Simulation summary

a-SiO₂ slab with 4.1 surface OH per nm², NH3 adsorbed on a full inhibitor layer of bis(dimethylamino)dimethylsilane (bound by SiMe2(NMe2)2 + H* → SiC4H12N* + C2H7N; 2.1 per nm²), 1.45 nm² supercell by transition-state theory on optB88-vdW//r2SCAN+rVV10 (remark: r2SCAN+rVV10 missed its lab check on layers' densities and losses; one patch of a glass that a learned potential made; the slab has a lower form) -> Arrhenius activation energy for molecular desorption (250 °C) 0.26 eV, common logarithm of k_des in s⁻¹ for the molecularly adsorbed species leaving intact at 150 °C 12.3, common logarithm of k_des in s⁻¹ for the molecularly adsorbed species leaving intact at 250 °C 12.9